Calculated properties

According to HSE06, Mn on Ge's site in diamond-cubic Ge in Fd-3m (at the measured lattice, charge -1, spin 2, about Cs symmetry, nucleus: Ge with 3 Ge at 2.43 to 2.44 Å and 1 Mn at 2.46 Å, 2.46 Å from the atom with the most spin) (remark: the isotropic part lacks core polarization) has an isotropic ⁷³Ge hyperfine constant of 3.23 MHz and a ⁷³Ge axial hyperfine parameter b (defined by A∥ = a + 2b) of 0.36 MHz.